Simulation summary

| crystal | space group | method | ρ_calc [g/cm^3] | E_hull (compound itself excluded from the hull) [meV atom⁻¹] | E_coh per atom [eV atom⁻¹] |
|---|---|---|---|---|---|
| LaYIrO5 | C2/m | r2SCAN | 7.25 | 45 | 6.38 |